- CaScZn4 intermetallic (space group Pmmm, No. 47): HSE06 (remark: without LO-TO splitting) highest Γ-point phonon frequency 225 cm^-1
- hafnium vanadium fluoride HfVF6 (space group Fm-3m, No. 225), on the lattice of HfNbF6: r²SCAN (remark: without LO-TO splitting) highest Γ-point phonon frequency 603 cm^-1
- lanthanum lutetium vanadium oxide LaLuV2O8 (space group I-4m2, No. 119), +0.5% biaxial strain in the (001) plane: r²SCAN (remark: without LO-TO splitting) highest Γ-point phonon frequency 909 cm^-1
- HfCuGa intermetallic (space group P-6m2, No. 187): SevenNet-l3i5 (machine-learned potential) (remark: without LO-TO splitting) highest Γ-point phonon frequency 240 cm^-1
- scandium telluride Sc2Te3 (space group R-3c, No. 167): PET-OMAD-S (machine-learned potential) (remark: without LO-TO splitting) highest Γ-point phonon frequency 264 cm^-1
- Au4Si (space group I-42m), -3% uniaxial strain along [110]: r²SCAN (remark: without LO-TO splitting) highest Γ-point phonon frequency 320 cm^-1
- RuPt5 intermetallic (space group Cmmm, No. 65): HSE06 (remark: without LO-TO splitting) highest Γ-point phonon frequency 198 cm^-1
- As2Te2Se (space group P2_1/m, No. 11): LDA (remark: without LO-TO splitting) highest Γ-point phonon frequency 221 cm^-1